Calculated properties

Within HSE06@PBE, InGa₄BN₆ (P3m1) is found to have a theoretical VBM–CBM gap of 2.01 eV.